Simulation summary

We ran r²SCAN+U on NiScAsO6 [P312] and found that its calculated band gap is 1.68 eV.
When RaBiCuS3 [P4/nmm] is calculated with HSE06, the calculated band gap is 0.05 eV.
We ran DD-r²SCANH on Li2MgO2 [P-3m1] and found that its calculated band gap is 8.92 eV.
We ran r²SCAN+U on FeRu(BO3)2 [P-1] and found that its calculated band gap is 0.21 eV.
We ran r2SCAN on Lu2SnS4 [Fd-3m] and found that its calculated band gap is 1.64 eV.
When BaBi2F8 [C2/m] is calculated with HSE06, the calculated band gap is 5.73 eV.
We ran PBE on FeCo3 [Fm-3m] and found that its calculated band gap is 0.00 eV.
When Mn2CrO6 [P-1] is calculated with r²SCAN+U, the calculated band gap is 0.75 eV.
When Ba2Sr5V2O11 [I4/mmm] is calculated with r²SCAN+U, the calculated band gap is 0.86 eV.
We ran r²SCAN+rVV10 on SrAl2Cl8 [C2/c] and found that its calculated band gap is 6.11 eV.
We ran HSEsol on CdGeN2 [R-3m] and found that its calculated band gap is 1.69 eV.
When cubic sodium antimonide is calculated with r²SCAN+rVV10, the calculated band gap is 1.17 eV. Experimentally, Na3Sb (hexagonal, P63/mmc) has a band gap of 1.1 eV (n-type photocathode).